DFT results

zinc hexafluoroarsenate (Zn(AsF6)2) [P-1] was studied in r2SCAN+rVV10, where its B_0 equals 29 GPa. K2SrSnSe4 [I-42m] was studied in HSE06, where its theoretical energy band gap equals 2.8 eV. Fr4KBr5 [I4/m] was studied in r2SCAN+rVV10, where its K 3p PDOS per atom integrated over occupied states equals 6.0, its K 3p-band center vs. VBM (occupied states) equals -11.74 eV, its Br 4p PDOS per atom integrated over occupied states equals 5.8 and its Br 4p-band center vs. VBM (occupied states) equals -0.38 eV. SrPuN2 [R-3m] was studied in r2SCAN, where its N_V (300 K) equals 6.4e+19 cm^-3, its VB1–VB2 splitting in the spin channel of the VBM equals 0.48 eV and its absolute energy difference between the majority- and minority-spin VBMs equals 1.14 eV. Within r2SCAN, Ti3C2 [Fddd] (remark: metallic, and in good metals electrons carry most of the heat) is found to have a bulk modulus divided by modulus of rigidity of 1.37, a longitudinal wave velocity of 8.86 km/s, a shear-wave speed c_s of 5.39 km/s, a Debye velocity of 5.95 km/s, a characteristic Debye temperature Θ of 771 K and a minimum phonon thermal conductivity of 2.1 W m-1 K-1. Within r2SCAN, Zr2PdAl3 [P6_3/mmc] is found to have a volume magnetization μ_0M of 0.18 T and a spin polarisation at the Fermi level of -35 %. Ta2Cr3Ge [R-3m] was studied in r2SCAN, where its Fermi-level density of states g(E_F) in the presence of SOC equals 0.31 per eV per atom. Within r2SCAN, Na2DyHoS4 [P2/m] is found to have a closest Ho–S contact distance of 2.73 Å, a closest Dy–S contact distance of 2.74 Å and a closest Na–S contact distance of 2.91 Å. LaTaRh2Sb2 [Pmn2_1] was studied in r2SCAN, where its electron band mass equals 0.52 m_e. Sc3MgC [C2/m] was studied in r2SCAN, where its resistivity × MFP, worst axis equals 42.4 ×10⁻¹⁶ Ω m² and its transport spin polarization P_t equals -29 %. Within r2SCAN+U, MgMn3CrO8 [Cm] is found to have an E_f of -2.1 eV/atom. PbN2I2 [C2/m] was studied in r2SCAN+rVV10, where its mean Bader charge on lead atoms equals 1.00 e, its mean Bader charge on nitrogen atoms equals -0.01 e and its mean Bader charge on iodine atoms equals -0.48 e. Within r2SCAN+rVV10, C7H12O6 [P2_1] is found to have a mean Bader charge on carbon atoms of 0.59 e, a mean Bader charge on hydrogen atoms of 0.25 e and a mean Bader charge on oxygen atoms of -1.19 e. La2NiAs2 [P63/mmc] was studied in r2SCAN, where its position of the reflectivity dip equals 430 nm and its reflectance R(λ_dip) equals 31 %. Within r2SCAN+rVV10, CrRhSe4 [C2/m] is found to have a mean Bader atomic volume of chromium of 10.2 Å³, a mean Bader atomic volume of rhodium of 15.1 Å³ and a mean Bader atomic volume of selenium of 23.4 Å³. Within r2SCAN, scheelite-type rubidium periodate is found to have an elastic stiffness constant C11 of 35.3 GPa, an elastic stiffness constant C12 of 20.1 GPa, an elastic stiffness constant C13 of 15.3 GPa, an elastic stiffness constant C33 of 33.3 GPa, an elastic stiffness constant C44 of 12.3 GPa and an elastic stiffness constant C66 of 15.8 GPa.